Computed values

Crystal  Case  Method  Remark  Anisotropic part (A∥ − A_iso)/2 of the ⁶³Cu hyperfine interaction [MHz]
anatase (TiO₂)  Ti-site Cu, charge -1, spin 1, about D2d symmetry, nucleus: Cu with 6 O at 1.96 to 1.99 Å, part of the defect and with the most spin  DD-PBE0 on HSE06 geometries  transition-metal guests' couplings missed their lab check; the orbital term is left out, and may be large  -6.36